Simulation summary

amorphous In-Ga-O with In:Ga = 1:1, Ga atom (bonded to 4 O at 1.84 to 1.85 Å), defect-free quenched configuration #4; HSE06 on r²SCAN geometries (remark: such values missed their lab check; a learned potential made the glass); ⁷¹Ga quadrupole coupling C_Q (eQV_zz/h) -9.8 MHz
amorphous InGaZnO4 of low density (4.75 g/cm³), Ga atom (bonded to 4 O; 3.44 Å from the defect) at interstitial H (charge +1; as a hydroxyl; nearest metals Zn at 2.4 Å, Zn at 2.4 Å, Ga at 2.7 Å, In at 2.9 Å and Zn at 3.4 Å); HSE06 on r²SCAN geometries (remark: such values missed their lab check; a learned potential made the glass; the sign means little, as η is near 1); ⁷¹Ga quadrupole coupling C_Q (eQV_zz/h) -10.9 MHz